Simulation summary

When AlCr<sub>4</sub>Te<sub>8</sub> (space group F-43m, No. 216) is calculated with GGA-PBEsol, the mean atomic volume is 26.1 Å3/atom. We ran r²SCAN on Pd substituting for Ir in Y3Ir2AgIn3 (space group P31m) (1 in 6) and found that its electronic DOS in a window of about ±0.4 eV centered on the Fermi energy is 0.564 states/eV per atom. We ran r²SCAN on Rh<sub>8</sub>ZrSb<sub>2</sub>(001) surface (space group Immm, No. 71) (12.1-Å-thick slab) and found that its specific surface energy is 1.79 J/m2. When the (010) surface of Y6Bi5Te (space group C2/m) (13.2 Å film) is calculated with r²SCAN, the ⟨d<sub>NN</sub>⟩ is 3.097 angstrom, the film thickness measured between the outermost atomic centers is 11.56 angstrom and the smallest interatomic separation is 3.010 angstrom. When Zn<sub>4</sub>Rh<sub>2</sub>Mg<sub>3</sub>(100) surface (space group C2/m, No. 12) (16.6-Å-thick slab) is calculated with HSE12s, the workfunction is 3.76 eV. When In<sub>4</sub>AuAg<sub>3</sub>O<sub>8</sub> (space group R-3m, No. 166) is calculated with OFR2, the effective mass of electrons is 0.65 m_0. We ran PBEsol+DMFT on Ga-site Ni in D03 GaFe<sub>3</sub> (12.5% Ni doping) and found that its largest long-lived d-shell local moment in the paramagnetic state is 2.268 μ_B and its maximum instantaneous local moment of a d shell is 2.571 μ_B. We ran PET-OMAD-S (machine-learned potential) on IrRhGe4 (space group I41/amd) and found that its mean atomic volume is 16.9 Å3/atom. We ran r2SCAN+D3(BJ) on the (010) surface of Sr2SnO2S2 (space group C2/m) (7.6 Å film) and found that its calculated band gap is 2.48 eV. When a neutral As interstitial in Cu<sub>4</sub>Sr<sub>2</sub>GeAs<sub>3</sub> (space group P-4m2, No. 115) (relative to the pure elements, supercell of 30 atoms) is calculated with GGA-PBEsol, the defect formation energy is 2.93 eV. We ran r²SCAN on SnHfS<sub>3</sub>Se(110) surface (space group Imm2, No. 44) (10.4-Å-thick slab) and found that its electron affinity is 5.09 eV. When TaHf<sub>2</sub>S<sub>3</sub>Te<sub>3</sub> (space group Cm, No. 8) is calculated with r2SCAN+rVV10, the electronic DOS in a window of about ±0.2 eV centered on the Fermi energy is 0.388 states/eV per atom.